DFT results

At the r²SCAN level, the orthorhombic LaSc2Si4 (112) surface (No. 71) shows a surface energy of 1.0 J/m2.
At the r²SCAN level, the (110) surface of Zr4NiZn (I422) (no spin) shows a surface energy of 1.9 J/m2.
At the r²SCAN level, the marcasite-type FeP2 (001) surface (NSP calculation) shows a surface energy of 2.0 J/m2.
At the HSE06 level, cubic Mg3GaN (No. 221) shows a volume of 16 Å³/atom.
At the r²SCAN level, orthorhombic YSc2S4 (No. 63) shows a volume of 20 Å³/atom.
According to HSE06, Ba17Cr12SnS36 (P1) (remark: the magnetic order is undecided) has a largest atomic moment of 2.90 μB, a magnetisation of 0.04 T and a lead of parallel spins over the best other order of -16 meV per magnetic atom.
At the r²SCAN level, the monoclinic Y4Co4Ga (100) surface (No. 12) shows a work function of 2.6 eV.
At the r²SCAN level, the tetragonal Sr8HfTi7O24 (100) surface (No. 107) shows an adsorption energy of H on an anion of 0.47 eV.
According to r²SCAN, the rhombohedral K6PdGe2 (0001) surface (No. 166) has a work function of 1.8 eV.
At the r²SCAN level, the B1 ZrC (100) surface (slab: large) shows an adsorption energy of O by r2SCAN of -0.30 eV.
According to r2SCAN+rVV10, rhombohedral Sc4BSe3 (No. 166) (remark: the magnetic order is undecided) has a net moment of 0.0 μB/atom.
At the r²SCAN level, monoclinic Pb24O47(OH) (No. 6) (NSP calculation) shows a volume of 14 Å³/atom.